We ran PET-OMAD-S (machine-learned potential) on a (001)-oriented Sr2SbBr surface in I41/amd (thickness t = 10.0 Å) and found that its γ_surf is 0.31 J m⁻².
When the (100) surface of NaCuZrTe3 in Pnma (22.1 Å film) is calculated with r²SCAN+D3(BJ), the γ_surf is 0.35 J m⁻².
We ran DFT-r2SCAN on a (001)-oriented Al2Zn2Au5 surface in C2/m (thickness t = 20.7 Å) (remark: doubtful: the cells may differ in a second way, such as a distortion that only some of them made, so their differences needn't come from the stated change) and found that its γ_surf is 0.72 J m⁻².
We ran vdW-DF-C09 on a (0001)-oriented AlPd6La2 surface in R-3m (thickness t = 11.6 Å) (remark: doubtful: it includes the strain energy of another functional's geometry) and found that its γ_surf is 1.34 J m⁻².
When the (110) surface of Hf4ZrC2N3 in C2/m (9.1 Å film) is calculated with TM (remark: doubtful: it includes the strain energy of another functional's geometry), the γ_surf is 3.56 J m⁻².
We ran DFT-r2SCAN on the (110) surface of Sn3Te in P4/mmm (6.1 Å film) and found that its γ_surf is 0.28 J m⁻².
We ran optPBE-vdW on a (010)-oriented ZnHgSeTe surface in Pmn21 (thickness t = 8.7 Å) (remark: doubtful: it includes the strain energy of another functional's geometry) and found that its γ_surf is 0.21 J m⁻².
We ran BEEF-vdW on the (10-10) surface of CaHgSn in P63mc (16.6 Å film) (remark: doubtful: it includes the strain energy of another functional's geometry) and found that its γ_surf is 0.73 J m⁻².
When a (100)-oriented Ba2OHI surface in C2/m (thickness t = 18.2 Å) is calculated with DFT (LDA) (remark: doubtful: it includes the strain energy of another functional's geometry), the γ_surf is 0.39 J m⁻².
When a (010)-oriented ZnRb2Ge surface in Cmcm (thickness t = 11.8 Å) is calculated with DFT-PBEsol, the γ_surf is 0.44 J m⁻².
When a (010)-oriented Zr3S surface in Cmcm (thickness t = 15.0 Å) is calculated with DFT-PBEsol, the γ_surf is 1.90 J m⁻².
When a (010)-oriented NbBiBa2O6 surface in C2/m (thickness t = 6.0 Å) is calculated with DFT-PBEsol, the γ_surf is 0.48 J m⁻².
When a (100)-oriented CuIr8 surface in I4/mmm (thickness t = 16.2 Å) is calculated with PET-MAD-S 1.6 (machine-learned potential), the γ_surf is 2.86 J m⁻².
When a (110)-oriented MoV surface in Pm-3m (thickness t = 6.4 Å) is calculated with DFT (LDA) (remark: doubtful: it includes the strain energy of another functional's geometry), the γ_surf is 3.36 J m⁻².
We ran rMS-RPBEl on a (11-20)-oriented CuYMgP2 surface in P3m1 (thickness t = 16.0 Å) (remark: doubtful: it includes the strain energy of another functional's geometry) and found that its γ_surf is 0.97 J m⁻².
We ran r²SCAN+SOC on a (100)-oriented InCu surface in I4/m (thickness t = 9.4 Å) (remark: doubtful: it includes the strain energy of another functional's geometry) and found that its γ_surf is 0.92 J m⁻².